Calculations on the TiSi2(111) surface reaction SiH3CH3* → SiH2CH3* + H* (C54 structure, Si-terminated slab, 17.6 at./nm² of preadsorbed Ti) (periodic surface cell of 1.36 square nanometres) with rev-vdW-DF2 (remark: the program warned about an electronic state) yield a dTS(Si-H), breaking bond of 2.35 Å, a magnitude of the imaginary frequency at the transition state in the rigid-slab approximation of 73 cm-1, a net QTAIM charge on the adsorbate in the transition state of -1.50 e and a ΔE_ZPE‡ for the forward reaction of -0.04 eV.
Calculations on the dissociation of adsorbed SiHC(CH3)(NCH3)2 into adsorbed SiC(CH3)(NCH3)2 and H on Ni/Si-terminated NiSi(010) (b < a < c setting) with rev-vdW-DF2 (remark: the surface itself rearranges) yield a dTS(Si-H), breaking bond of 1.82 Å, a magnitude of the imaginary frequency at the transition state in the rigid-slab approximation of 398 cm-1, a net QTAIM charge on the adsorbate in the transition state of -1.15 e and a ΔE_ZPE‡ for the forward reaction of -0.04 eV.
Calculations on the reaction Si2H6* → SiH3SiH2* + H* on Ni-terminated δ-Ni2Si(100) (axes b < a < c) precovered with 5.7 Cl per nm² (1.05 nm² cell) with rev-vdW-DF2 (remark: the barrier may be too high, as the path starts above the reactants' lowest state; the saddle has no imaginary mode on a rigid slab) yield a dTS(Si-H), breaking bond of 1.91 Å, a net QTAIM charge on the adsorbate in the transition state of 0.21 e and a ΔE_ZPE‡ for the forward reaction of -0.05 eV.